DFT results

- Ta₆NbFe₅ (space group Immm): r2SCAN+SOC orbital magnetic moment of niobium with spins along the a axis 0.014 μ_B, mL(Nb) with spins along the c direction 0.016 μ_B
- CoIr₅Al₆ (space group Cmmm): r2SCAN+SOC m_orb(Co) for M ∥ b 0.020 μ_B, orbital magnetic moment of cobalt with spins along the a axis 0.021 μ_B
- Ca₂CrSbO₆ (space group P2₁/c): r2SCAN+SOC chromium orbital moment m_orb for the [−0.91 0 1] spin direction -0.028 μ_B, chromium orbital moment m_orb for the [1 0 0.49] spin direction -0.028 μ_B
- SrCaMnSe₃ (space group Cmcm): r2SCAN+SOC manganese orbital moment m_orb for the [1 0.02 0] spin direction 0.019 μ_B, manganese orbital moment m_orb for the [−0.18 1 0] spin direction 0.017 μ_B
- LaCo2Si (space group Cmcm): r2SCAN+SOC mL(La) with spins along the c direction -0.012 μ_B
- LaFe₂Ge₂ (space group I4/mmm): r2SCAN+SOC mL(La) with spins along the c direction 0.001 μ_B, mL(Fe) with spins along the c direction 0.076 μ_B, orbital magnetic moment of lanthanum with spins along the a axis -0.013 μ_B, orbital magnetic moment of iron with spins along the a axis 0.085 μ_B
- TaFe₂Ni (space group P4/mmm): r2SCAN+SOC mL(Ta) with spins along the c direction -0.027 μ_B, mL(Fe) with spins along the c direction 0.050 μ_B, mL(Ni) with spins along the c direction 0.026 μ_B
- Ni₃Rh₄Ir₂ (space group C2/m): r2SCAN+SOC iridium orbital moment m_orb for the [−0.29 0 1] spin direction 0.016 μ_B, m_orb(Ir) for M ∥ b 0.012 μ_B
- La₂Mn₂C₃ (space group C2/m): r2SCAN+SOC manganese orbital moment m_orb for the [−0.35 0 1] spin direction -0.001 μ_B, m_orb(Mn) for M ∥ b 0.004 μ_B
- MgVCl4 (space group P2/m): r2SCAN+SOC vanadium orbital moment m_orb for the [−0.01 0 1] spin direction -0.022 μ_B
- CaFeCoAs₂ (space group I4̄m2): r2SCAN+SOC orbital magnetic moment of iron with spins along [1 1̄ 0] 0.080 μ_B, mL(Fe) with spins along the c direction 0.053 μ_B
- Mg2MnPd5 (space group Pbam): r2SCAN+SOC orbital magnetic moment of manganese with spins along the a axis 0.017 μ_B, mL(Mn) with spins along the c direction 0.016 μ_B